DFT results

With DFT-HSE06, we obtain for CaSbO3 in C2/m a calculated min. direct gap of 2.925 eV. With HSE06+D3(BJ), we obtain for C9H9ClN2O2 in P-1 (+2.4% biaxial strain in the (001) plane, other dimensions held) (remark: doubtful: the cell isn't fully relaxed) a calculated min. direct gap of 3.603 eV, a reciprocal of the direction-averaged inverse hole effective mass of 3.071 m_0, an E(ε) − E(0) of 0.745 meV atom⁻¹ and a ⟨σ∥⟩ (tension positive) of 0.356 GPa. With DFT (LDA), we obtain for Sc2In3BN6 in P3m1 a calculated min. direct gap of 0.672 eV. With DFT-HSE06, we obtain for LiCa2AgCl6 in R3 (pressurized to 1 GPa) a calculated min. direct gap of 5.348 eV and an optical transition energy (median) of 10.88 eV.